Q: What does DFT-PBEsol give for Sr3In2O5Te in P4/mmm, no. 123?
A: The compression modulus is 82 GPa.